DFT results

Formula  Space group  System  Functional  Remark  Result
Nb2Ni8TaTi  No. 160  -  PBEsol  -  N(E) within ~0.4 eV of EF 1.310 states/eV per atom
TaNbMo2Al12  Pmmm  -  revTPSS  -  N(E) within ~0.4 eV of EF 0.396 states/eV per atom
Ba3O9TaTi2  No. 123  -  LDA  doubtful  N(E) within ~0.4 eV of EF 0.193 states/eV per atom
HfO8VZr2  No. 38  -  WC  -  N(E) within ~0.4 eV of EF 0.177 states/eV per atom; spin polarization near EF 99.82 %; largest on-site spin moment 1.009 μB
Hf4N7Ti3  No. 12  +2% [010] uniaxial strain  LDA  -  N(E) within ~0.4 eV of EF 0.388 states/eV per atom
WMoGeSi3  P4mm  +3.6% biaxial strain in the (001) plane  LDA  -  N(E) within ~0.4 eV of EF 0.134 states/eV per atom; E(ε) − E(0) 50.70 meV/atom; direction-averaged in-plane stress σip (positive for tension) 15.64 GPa
Mo2NbReS8  No. 187  -  PBE+D3(BJ)  -  N(E) within ~0.4 eV of EF 0.397 states/eV per atom; spin polarization near EF 8.94 %; largest on-site spin moment 0.335 μB
Ir2O8RuTi  No. 47  (001) in-plane biaxial strain of -1%  PBE  -  N(E) within ~0.4 eV of EF 0.517 states/eV per atom; E(ε) − E(0) 4.306 meV/atom; direction-averaged in-plane stress σip (positive for tension) -6.473 GPa
C7GeSi7Sn  No. 156  -0.5% [0001] uniaxial strain  GFN1-xTB (tight binding)  -  N(E) within ~0.4 eV of EF 0.047 states/eV per atom; E(ε) − E(0) 0.233 meV/atom; uniaxial normal stress (compression negative) -1.601 GPa
V3W4N7  P3m1  -0.8% uniaxial strain along [0001]  PBEsol  -  N(E) within ~0.4 eV of EF 0.417 states/eV per atom; E(ε) − E(0) 1.455 meV/atom; uniaxial normal stress (compression negative) -5.989 GPa
C2SiTa3  No. 194  (0001) in-plane biaxial strain of -0.5%  r2SCAN  -  N(E) within ~0.4 eV of EF 0.432 states/eV per atom; E(ε) − E(0) 0.360 meV/atom; direction-averaged in-plane stress σip (positive for tension) -1.419 GPa
AlLiNi4Se8  No. 216  -  revPBE  -  N(E) within ~0.4 eV of EF 0.677 states/eV per atom
AlC3Ti2W2  No. 156  (0001) in-plane biaxial strain of +1.5%  PW91  -  N(E) within ~0.4 eV of EF 0.304 states/eV per atom
IrNi4Pt3Si8  No. 6  -  r2SCAN  -  N(E) within ~0.4 eV of EF 0.252 states/eV per atom
Al7Ni3  No. 229  with the lattice vectors of Pt3Al7  LDA  doubtful  N(E) within ~0.4 eV of EF 0.289 states/eV per atom
Co7Pd2Sn3  No. 156  -  WC  -  N(E) within ~0.4 eV of EF 1.196 states/eV per atom; spin polarization near EF -63.17 %; largest on-site spin moment 1.690 μB